compound	symmetry	method	result
Y3Sc2Al2N7	I4/mmm, no. 139	HSE06 hybrid DFT	calculated smallest valence-to-conduction band gap at the same k-point 1.149 eV
LiPd2VO4	P4/nmm, no. 129	PBE+U	lattice parameter along the a axis 6.906 Å; lattice constant c 4.179 Å